Calculations on the (110) face of TiZrCN (#123) (9.0 Å film) with LDA yield a calculated E_g of 0.00 eV.
Calculations on an ultrathin sheet of In2Se5 with AM05 yield a calculated E_g of 1.27 eV.